Computed values

Task: estimate the a collision-limit estimate on PBE0-D3(BJ) result for the gas-phase reaction AlMe2(StBu) → AlMe2 + StBu (remark: not checked against measurements).
Answer: upper-bound log10 k(p→∞) at 200 °C, with k in s⁻¹ -22.2, upper-bound log10 k(p→∞) at 300 °C, with k in s⁻¹ -15.0 and upper-bound log10 k(p→∞) at 400 °C, with k in s⁻¹ -10.0

Q: What does a collision-limit estimate on r2SCAN-D4//PBE0-D3(BJ) give for the gas-phase reaction SeMe(vinyl) → SeMe + vinyl (remark: not checked against measurements)?
A: The upper-bound log10 k(p→∞) at 200 °C, with k in s⁻¹ is -13.6, the upper-bound log10 k(p→∞) at 300 °C, with k in s⁻¹ is -8.0 and the upper-bound log10 k(p→∞) at 400 °C, with k in s⁻¹ is -4.1.

Q: What does a collision-limit estimate on ωB97M(2)//PBE0-D3(BJ) give for the gas-phase reaction MoF5(OtBu) → MoF5 + OtBu (remark: not checked against measurements)?
A: The upper-bound log10 k(p→∞) at 200 °C, with k in s⁻¹ is -13.1, the upper-bound log10 k(p→∞) at 300 °C, with k in s⁻¹ is -7.4 and the upper-bound log10 k(p→∞) at 400 °C, with k in s⁻¹ is -3.4.

Task: estimate the a collision-limit estimate on ωB97M(2)//PBE0-D3(BJ) result for the gas-phase reaction SbCl2(NEt2) → SbCl2 + NEt2 (remark: not checked against measurements).
Answer: upper-bound log10 k(p→∞) at 200 °C, with k in s⁻¹ -7.5, upper-bound log10 k(p→∞) at 300 °C, with k in s⁻¹ -2.8 and upper-bound log10 k(p→∞) at 400 °C, with k in s⁻¹ 0.5